First-principles data

1. HfP2O7 (Pnnm): r2SCAN shifted to the HSE06 gap photon energy hν at the 1 per micron onset of direct absorption 7.27 eV, calculated absorption onset relative to the band gap 0.49 eV, photon energy hν at the 10 per micron onset of direct absorption 7.44 eV, direct-transition absorption coefficient α(589 nm) 0.00 per μm, maximum theoretical PV efficiency for a 0.5-micrometer-thick absorber (direct absorption only) 0.0 %
2. LiMnNaO3 (C2/m): r2SCAN+U shifted to the HSE06 gap photon energy hν at the 1 per micron onset of direct absorption 3.82 eV, calculated absorption onset relative to the band gap 0.17 eV, photon energy hν at the 10 per micron onset of direct absorption 3.97 eV, direct-transition absorption coefficient α(589 nm) 0.00 per μm, maximum theoretical PV efficiency for a 0.5-micrometer-thick absorber (direct absorption only) 0.2 %